Calculated properties

When Mg3ZnO2S2 in C2 is calculated with HISS, the theoretical Eg is 4.17 eV.
We ran HSE06 hybrid DFT on ordered In0.625Al0.125Ga0.25N in Cm and found that its theoretical Eg is 1.22 eV.